Calculated properties

monoclinic Mg₂Cd₂Se₃Te [Cm, No. 8], neutral Cd self-interstitial, 32-atom cell | B3LYP (remark: doubtful) | calculated widest gap in the density of states around E_F: 1.329 eV
monoclinic PtCu₅ [Cm, No. 8], Au dopant on a Cu site (site 5 of 5), 1 in 30 | DFT-r2SCAN | cell length a: 9.601 Å | b-axis lattice constant: 2.703 Å | unit-cell edge length c: 5.993 Å | avg. dopant–NN distance (12 neighbors): 2.670 Å | atomic volume change ΔΩ/Ω_0: 1.438 %
rhombohedral Hf₆O [R3̄, No. 148], neutral interstitial H atom, 28-atom cell | HSE12s | DOS near E_F (about ±0.4 eV): 0.412 states/eV per atom
Sn3Ge4 [C2/m], (001) surface, 12.8 Å film, hydrogen-capped | DFT-r2SCAN | surface energy γ relative to the bulk crystal and gas-phase H₂: 0.484 J/m2
triclinic Au₁₀Zn₂Bi [P1̄, No. 2], Al dopant on a Zn site (site 1 of 2), 1 in 4 | PET-OMAD-S (machine-learned potential) | substitutional energy: -0.53 eV
monoclinic Hf₃Ta₄NbC₈ [P2/m, No. 10], neutral C vacancy defect (next to 3 Hf and 3 Ta), 32-atom cell, from the pure elements | r2SCAN+SOC (remark: doubtful: it includes the strain energy of another functional's geometry) | E_f: 1.42 eV
monoclinic YScN₂ [C2/m, No. 12], neutral Y self-interstitial, 32-atom cell | DFT-r2SCAN | largest host-atom relaxation distance: 0.582 Å
monoclinic Cd₄SnSe₅ [C2/m, No. 12] | OFR2 | DOS near E_F (about ±0.4 eV): 0.111 states/eV per atom
monoclinic In₃Ga₅Al₂As₂Sb₈ [Pm, No. 6] | DFT-PBEsol | calculated band gap E_g: 0.00 eV
tetragonal Cr₈Rh [I4/mmm, No. 139] | HSE12s | DOS near E_F (about ±0.4 eV): 0.595 states/eV per atom
antifluorite lithium oxide | PBEsol0 | calculated widest gap in the density of states around E_F: 7.264 eV | calculated HOMO-LUMO energy gap ΔE_HL: 7.264 eV [experiment: band gap 8.0 eV (single crystal)]
tetragonal CoPtNi₃ [I4mm, No. 107], (110)-oriented surface, 7.3 Å film | DFT-r2SCAN | work function: 4.96 eV
cubic IrRhZnGa [F4̄3m, No. 216], (110)-oriented surface, 8.5 Å film | DFT-r2SCAN | surface energy σ: 1.96 J/m2
In2GaPSb2 [I-4m2] | HISS | electron band mass: 0.05 m₀
Y2Sb [P4/nmm], (100) surface, 4.4 Å film | DFT-r2SCAN (remark: doubtful) | DOS near E_F (about ±0.2 eV): 1.168 states/eV per atom
La5TaNbO12 [C2] | DFT-PBEsol | formation enthalpy: -3.38 eV/atom